First-principles data

## ordered Sr0.75Ca0.25S (P4/mmm, No. 123), (110) face, 5.9 Å film
DFT-PBEsol results
EA: 2.04 eV

## Pb3Zn2S5 (C2/m, No. 12), (010) face, 8.2 Å film
r²SCAN+rVV10 results
EA: 3.33 eV

## RhAlCl6, nanosheet
hybrid DFT (HSE06) results
EA: 4.42 eV

## Cu2ZnSiO4 (C2/m), (010) surface, 5.6 Å film
hybrid DFT (HSE06) results
EA: 3.13 eV